{"compound": "orthorhombic Ta3NbB (tantalum niobium boride)", "space_group": "Cmcm", "system": "(111) face", "method": "r2SCAN+rVV10", "surface formation energy [J/m²]": 3.07}
{"compound": "cubic Hf-Os compound HfOs (211) surface", "space_group": "Pm-3m", "method": "r2SCAN", "surface formation energy [J/m²]": 3.08}
{"compound": "Fe5Ir", "space_group": "Cmmm", "system": "(001) surface", "method": "r2SCAN", "surface formation energy [J/m²]": 2.55}
{"compound": "Sc3ZrO", "space_group": "P4/mmm", "system": "(001) surface", "method": "r2SCAN", "surface formation energy [J/m²]": 1.19}
{"compound": "perovskite Mn2CrSbO6 (001) surface", "method": "r2SCAN+U", "surface formation energy [J/m²]": 1.39}
{"compound": "cubic Ba4O3 (barium oxide)", "space_group": "Pm-3m", "system": "(310) face", "method": "r2SCAN+rVV10", "surface formation energy [J/m²]": 0.51}
{"compound": "hexagonal ordered Sc1.5In0.5N (10-12) surface", "space_group": "P63/mmc", "method": "r2SCAN", "surface formation energy [J/m²]": 1.50}
{"compound": "antiperovskite Ce3AlN", "space_group": "Pm-3m", "system": "(110) surface", "method": "r2SCAN", "surface formation energy [J/m²]": 1.15}
{"compound": "Ta5GaSn2", "space_group": "I4/mcm", "system": "(321) surface", "method": "r2SCAN", "surface formation energy [J/m²]": 1.98}
{"compound": "orthorhombic DyRuB2 (dysprosium ruthenium boride)", "space_group": "Pnma", "system": "(011) face", "method": "r2SCAN", "surface formation energy [J/m²]": 2.13}
{"compound": "tetragonal MgIn2S4 (magnesium indium sulfide)", "space_group": "P4122", "system": "(100) face", "method": "r2SCAN", "remark": "may be polar", "surface formation energy [J/m²]": 0.65}
{"compound": "Y6CoBi2", "space_group": "P-62m", "system": "(0001) surface, no spin", "method": "r2SCAN", "surface formation energy [J/m²]": 0.99}
{"compound": "Ga2AlAs3", "space_group": "I-4m2", "system": "(100) surface", "method": "r2SCAN", "surface formation energy [J/m²]": 0.77}
{"compound": "Fe13Ge2", "space_group": "C2/m", "system": "(60-1) surface", "method": "r2SCAN", "surface formation energy [J/m²]": 2.18}
{"compound": "orthorhombic Sc3GeS2 (010) surface", "space_group": "Immm", "method": "r2SCAN", "surface formation energy [J/m²]": 0.75}
{"compound": "rhombohedral Sn3Se4 (tin selenide)", "space_group": "R-3m", "system": "(0001) face", "method": "r2SCAN+rVV10", "surface formation energy [J/m²]": 0.17}
{"compound": "CdIn4I6", "space_group": "P4/mnc", "system": "(101) surface", "method": "r2SCAN", "remark": "perhaps lowered by a distortion", "surface formation energy [J/m²]": 0.19}
{"compound": "monoclinic ordered Ga0.5Al0.5Cl2 (001) surface", "space_group": "P21/c", "method": "r2SCAN", "surface formation energy [J/m²]": 0.05}
{"compound": "rhombohedral Au-Zn-Sn compound Au6Zn8Sn (12-32) surface", "space_group": "R-3", "method": "r2SCAN", "surface formation energy [J/m²]": 0.76}
{"compound": "Hf4MoIr3", "space_group": "I4/mmm", "system": "(001) surface", "method": "r2SCAN", "surface formation energy [J/m²]": 2.18}
{"compound": "tetragonal Ga4SnSb2Te (102) surface", "space_group": "I-42m", "method": "r2SCAN+rVV10", "surface formation energy [J/m²]": 0.67}
{"compound": "cubic Pt-Cu compound Pt7Cu (211) surface", "space_group": "Fm-3m", "method": "r2SCAN", "surface formation energy [J/m²]": 1.98}
{"compound": "tetragonal Ni-Pt-Al compound Ni12Pt3Al (114) surface", "space_group": "P4/mmm", "method": "r2SCAN", "surface formation energy [J/m²]": 1.91}
{"compound": "CaNi3", "space_group": "R-3m", "system": "(0001) surface", "method": "r2SCAN", "surface formation energy [J/m²]": 1.22}
{"compound": "orthorhombic FeCo2B (iron cobalt boride)", "space_group": "Pnma", "system": "(101) face", "method": "r2SCAN", "surface formation energy [J/m²]": 2.69}
{"compound": "DyMgPd", "space_group": "P-62m", "system": "(11-20) surface", "method": "r2SCAN", "surface formation energy [J/m²]": 1.08}
{"compound": "GdPd", "space_group": "Cmcm", "system": "(101) surface", "method": "r2SCAN", "surface formation energy [J/m²]": 1.07}
{"compound": "monoclinic Ba2Ir3O8 (barium iridium oxide)", "space_group": "C2/m", "system": "(111) face", "method": "r2SCAN", "surface formation energy [J/m²]": 0.87}
{"compound": "Ca2Fe2N3", "space_group": "C2/m", "system": "(001) surface", "method": "r2SCAN", "surface formation energy [J/m²]": 1.06}
{"compound": "NaAs", "space_group": "P21/c", "system": "(001) surface", "method": "r2SCAN+rVV10", "surface formation energy [J/m²]": 0.39}
{"compound": "Sr3MgZn3", "space_group": "Imm2", "system": "(107) surface", "method": "r2SCAN", "remark": "perhaps lowered by a distortion", "surface formation energy [J/m²]": 0.54}
{"compound": "monoclinic Ca-Cu compound Ca5Cu2 (100) surface", "space_group": "C2/c", "method": "r2SCAN", "surface formation energy [J/m²]": 0.59}